First-principles data

## the gas-phase protolysis MoHCp(CO)3 + HCOOH → Mo(HCOO)Cp(CO)3 + H2
ωB97X-D3(BJ) results
entropy of reaction at 298 K and 1 bar: -50.3 J/(mol K)
ΔZPE of reaction: -19.0 kJ/mol

## the gas-phase ligand exchange MoOF4 + BCl3 → MoOClF3 + BCl2F
ωB97X-D3(BJ) results
entropy of reaction at 298 K and 1 bar: 20.3 J/(mol K)
ΔZPE of reaction: 1.4 kJ/mol

## gas-phase abstraction Mo(PhMe)2 + CH3 → Mo(cyclo[C(CH2)CHCHCHCHCH])(PhMe) + CH4
ωB97X-D3(BJ) results
entropy of reaction at 298 K and 1 bar: 9.7 J/(mol K)
ΔZPE of reaction: 6.8 kJ/mol

## gas-phase reaction Sn(CH3O)Cl3 + CH3OH → Sn(CH3O)2Cl2 + HCl
ωB97X-D3(BJ) results
entropy of reaction at 298 K and 1 bar: -23.1 J/(mol K)
ΔZPE of reaction: -10.6 kJ/mol

## the gas-phase abstraction CrO2Cl2 + SiCl3 → CrO2Cl + SiCl4
ωB97X-D3(BJ) results
entropy of reaction at 298 K and 1 bar: 1.6 J/(mol K)
ΔZPE of reaction: -1.9 kJ/mol

## gas-phase ligand-exchange reaction CoCl2 + AlI3 → CoClI + AlClI2
ωB97X-D3(BJ) results
entropy of reaction at 298 K and 1 bar: 16.5 J/(mol K)
ΔZPE of reaction: 0.4 kJ/mol

## gas-phase protolysis RuCp2 + PH3 → Ru(PH2)Cp + CpH
ωB97X-D3(BJ) results
entropy of reaction at 298 K and 1 bar: 59.1 J/(mol K)
ΔZPE of reaction: -1.6 kJ/mol

## the gas-phase ligand exchange IrCl(CO)3 + Al(C2H5)3 → Ir(C2H5)(CO)3 + Al(C2H5)2Cl
ωB97X-D3(BJ) results
entropy of reaction at 298 K and 1 bar: 11.5 J/(mol K)
ΔZPE of reaction: 3.8 kJ/mol

## gas-phase oxidative addition NbHCp2 + H2O → NbH2Cp2(OH)
ωB97X-D3(BJ) results
entropy of reaction at 298 K and 1 bar: -170.2 J/(mol K)
ΔZPE of reaction: 9.1 kJ/mol

## gas-phase abstraction Pt(CH3)3Cp + CH3 → Pt(CH2)(CH3)2Cp + CH4
ωB97X-D3(BJ) results
entropy of reaction at 298 K and 1 bar: -1.9 J/(mol K)
ΔZPE of reaction: 2.9 kJ/mol

## the gas-phase protolysis MoH2Cl3 + H2 → MoH3Cl2 + HCl
ωB97X-D3(BJ) results
entropy of reaction at 298 K and 1 bar: 12.7 J/(mol K)
ΔZPE of reaction: 9.4 kJ/mol

## Hf(CH3O)3(HCHO) + CH4 abstraction channel of the gas-phase Hf(CH3O)4 + CH3 reaction
ωB97X-D3(BJ) results
entropy of reaction at 298 K and 1 bar: 28.3 J/(mol K)
ΔZPE of reaction: 1.2 kJ/mol